the gas-phase dissociative ionization e⁻ + BH(OiPr) → B(OiPr)⁺ + H + 2 e⁻ by PBE0-D3(BJ)//ωB97X-D3(BJ) (remark: not checked against measurements) => reaction threshold energy from thermochemistry at 0 K 10.90 eV
reaction ZrFCl3(g) + e⁻ → ZrCl3⁻(g) + F(g) by ωB97M-V//ωB97X-D3(BJ) (remark: not checked against measurements; a ground state's spin is unsure) => reaction threshold energy from thermochemistry at 0 K 5.06 eV
the gas-phase dissociative ionization e⁻ + Ta(NtBu)(NH2)2 → Ta(NtBu)(NH2) + NH2⁺ + 2 e⁻ by B2GP-PLYP-D3(BJ)//ωB97X-D3(BJ) (remark: not checked against measurements; spin-contaminated) => reaction threshold energy from thermochemistry at 0 K 15.65 eV
gas-phase reaction e + TiF(NH2) → Ti(NH2) + F⁺ + 2e by CCSD(T)//ωB97X-D3(BJ) (remark: not checked against measurements) => reaction threshold energy from thermochemistry at 0 K 23.96 eV
gas-phase dissociative ionization e⁻ + Me-amd → CH3NCNCH3⁺ + CH3 + 2 e⁻, parent molecule: the neutral radical of the N,N'-dimethylacetamidinato ligand by r2SCAN-D4//ωB97X-D3(BJ) (remark: not checked against measurements) => reaction threshold energy from thermochemistry at 0 K 9.51 eV
gas-phase ion-pair formation e⁻ + GeCl2(NMe2) → GeCl(NMe2)⁺ + Cl⁻ + e⁻ by ωB97M-V//ωB97X-D3(BJ) (remark: not checked against measurements) => reaction threshold energy from thermochemistry at 0 K 6.69 eV
reaction CHFI(g) + e⁻ → CFI⁻(g) + H(g) by CCSD(T)//ωB97X-D3(BJ) (remark: not checked against measurements) => reaction threshold energy from thermochemistry at 0 K 1.76 eV
the gas-phase dissociative electron attachment e⁻ + styrene → Ph⁻ + C2H3 by B2GP-PLYP-D3(BJ)//ωB97X-D3(BJ) (remark: not checked against measurements) => reaction threshold energy from thermochemistry at 0 K 3.90 eV
gas-phase dissociative ionization e⁻ + i-C3F7CN → CF3CF(CF2)CN + F⁺ + 2 e⁻, parent molecule: heptafluoroisobutyronitrile by B2GP-PLYP-D3(BJ)//ωB97X-D3(BJ) (remark: this method's mean absolute error is over its lab check's limit) => reaction threshold energy from thermochemistry at 0 K 22.54 eV
the gas-phase ion-pair formation e⁻ + MoO2Cl2(AsH3) → MoO2Cl(AsH3)⁺ + Cl⁻ + e⁻ by r2SCAN-D4//ωB97X-D3(BJ) (remark: not checked against measurements) => reaction threshold energy from thermochemistry at 0 K 7.45 eV
gas-phase dissociative ionization e⁻ + MgCl(OMe) → MgCl + OCH3⁺ (rearranged) + 2 e⁻ by PBE0-D3(BJ)//ωB97X-D3(BJ) (remark: not checked against measurements) => reaction threshold energy from thermochemistry at 0 K 11.10 eV
the gas-phase dissociative electron attachment e⁻ + SnCl(OEt) → SnCl + OEt⁻ by PBE0-D3(BJ)//ωB97X-D3(BJ) (remark: not checked against measurements) => reaction threshold energy from thermochemistry at 0 K 1.80 eV